Crystal & System & Method & Remark & ΔE$_{TS}$ (vs. separated reactants) [eV] & Transition-state energy relative to the adsorbed state [eV] & Shift of the transition-state energy by the inhibitor, inhibited less uninhibited surface, each at its best site [eV] \\
\hline
amorphous Si3N4 with 4.3 NH2 and 4.3 NH per nm² & reaction RuO4 → RuO4* (in which the surface's Si-N bond parts) at a full inhibitor layer of acetylacetone (enol) (bound by Hacac + NH2* → C5H7O2* + NH3; 3.4 per nm²), less one molecule per cell,, 1.16 nm² cell & HSE06-D3(BJ)//r2SCAN+rVV10 & not checked against measurements; from a constrained structure, not a true saddle; its edge-sharing tetrahedra may be unusually reactive; one patch of a glass that a learned potential made; other bonds change too; the slab has a lower form & 2.65 & 3.14 & 2.10 \\
bare Mo(110) & reaction Mo(NMe2)4 → Mo(NMe2)3* + NMe2* (Mo(NMe2)4 = tetrakis(dimethylamido)molybdenum) at a full inhibitor layer of bis(dimethylamino)dimethylsilane (bound by SiMe2(NMe2)2 → SiC6H17N2* + ½ H2; 2.0 per nm²), 1.54 nm² cell & optB88-vdW//r2SCAN+rVV10 & not checked against measurements; an unconfirmed saddle; its electronic state is in doubt; the inhibitors move aside, over an unknown barrier & 1.30 & 2.02 & 5.14 \\